Compound, Symmetry, System, Theory, r2SCAN-calculated oxygen adsorption energy ΔE_O [eV], OH adsorption energy (r2SCAN) [eV], r2SCAN adsorption energy of O relative to that of OH [eV]
(0001)-oriented Cu2 Ni3 Pt13 surface, No. 157, slab: large, r²SCAN, 1.38, 0.81, 0.57